Simulation summary

| Compound | Case | Theory | Remark | Result |
|---|---|---|---|---|
| ethylenediamine adsorbed on α-cristobalite SiO2(101) with 4.9 single silanols per nm² | coverage 0.61 per nm², intact | r²SCAN+rVV10 | this method missed its lab check | E<sub>slab</sub>+ads − E<sub>slab</sub> − E<sub>ads</sub>,free -1.16 eV |
| aqueous-phase reaction of HF<sub>2</sub>⁻ with SiH<sub>2</sub>(OH)-Si(OH)<sub>3</sub> (Si cluster model) that breaks the Si-Si bond | 3 extra explicit H2O, [etchant] = 1 M, associative pathway | ωB97M-V/SMD//B3LYP-D4 | this method missed its lab check; the change with temperature is unreliable; B3LYP-D4 and ωB97M-V disagree, so the saddle may be misplaced | activation free energy at 80 °C (largest rise from the reactants or any earlier minimum) 84.4 kJ/mol; log10(k<sub>Eyring</sub>/s⁻¹) per bond at 80 °C with 1 mol/L etchant 0.4 |